DFT results

alpha-aluminum oxide in R-3c, palladium incorporated on the aluminum sublattice, Q = -1, S = 1, ~C3 by DFT-HSE06 → net spin on all the Al atoms 0.00 electrons, net spin on all the O atoms 0.61 electrons, net spin on all the Pd atoms 1.39 electrons
wurtzite aluminum nitride in P63mc, silicon incorporated on the aluminum sublattice adjacent to the aluminum vacancy, q = -1, S = 1/2, approximately C1 symmetry by r2SCAN on HSE06 geometries → net spin on all the Al atoms 0.01 electrons, net spin on all the N atoms 0.99 electrons, net spin on all the Si atoms 0.00 electrons
HZO in Pc, aluminum incorporated on the zirconium sublattice adjacent to nitrogen incorporated on the oxygen sublattice, polar orthorhombic polymorph, (001) planes occupied alternately by hafnium and zirconium, net charge +3, electron spin 1/2, at the oxygen position averaging 2.11 Å from 1 Hf and 2 Zr, symmetry close to C1 by PBEsol on HSE06 geometries → net spin on all the Al atoms 0.02 electrons, net spin on all the Hf atoms 0.02 electrons, net spin on all the N atoms 0.52 electrons, net spin on all the O atoms 0.43 electrons, net spin on all the Zr atoms 0.01 electrons
wurtzite GaN in P63mc, Al on Ga's site next to interstitial F, charge 0, spin 1/2, about Cs symmetry by PBEsol on HSE06 geometries (remark: this charge is never the stable one) → net spin on all the Al atoms 0.00 electrons, net spin on all the F atoms 0.09 electrons, net spin on all the Ga atoms 0.01 electrons, net spin on all the N atoms 0.90 electrons
hexagonal lanthana, aluminum incorporated on the lanthanum sublattice adjacent to fluorine incorporated on the oxygen sublattice, S = 1/2 center of charge 0 and roughly C1 symmetry, on the O site coordinated by 6 La at 2.73 Å on average by r2SCAN on HSE06 geometries (remark: the cell is far too small for this state) → net spin on all the Al atoms 0.00 electrons, net spin on all the F atoms 0.00 electrons, net spin on all the La atoms 0.56 electrons, net spin on all the O atoms 0.43 electrons